DFT (PBE) gives Th6IrAl2 [I4/m] a volume of 27.2 Å³/atom.

DFT (PBE) gives LiSr2RuO6 [I4/m] a magnetic moment of 0.08 μB/atom.